DFT results

1. β-Si3N4(0001) with 6.0 F and 6.0 NH per nm², recoil ejection of NH from the surface, one run with NH recoiling as a unit at an initial 12.06 eV along the outward normal, bound to the surface by 2 N–Si bonds, its N starting 1.32 Å below the uppermost atom, 1.50 nm² supercell at 0 K: r²SCAN molecular dynamics rise of the NH (at 4.46 fs) 0.54 Å, rise of the NH (at 9.73 fs) 1.06 Å, rise of the NH (at 16.45 fs) 1.57 Å, rise of the NH (at 24.87 fs) 2.06 Å, rise of the NH (at 35.13 fs) 2.55 Å, rise of the NH (at 47.59 fs) 3.02 Å